* GaSb, +1.2% biaxial strain in the (001) plane: PET-OMAD-S (machine-learned potential) E(ε) − E(0) 1.705 meV atom⁻¹, average of the two in-plane principal stresses (tension taken as positive) 0.794 GPa
* tetragonal ordered Hf0.5Zr0.25Ti0.25N (P4mm, no. 99): DFT-PBEsol density of electronic states g(E) within roughly 0.2 eV on either side of the Fermi level 0.352 states/eV per atom, GH 167.8 GPa, polycrystalline Young's modulus (Hill) 418.8 GPa, elastic tensor component C11 493.6 GPa, elastic tensor component C12 226.9 GPa, elastic tensor component C13 112.2 GPa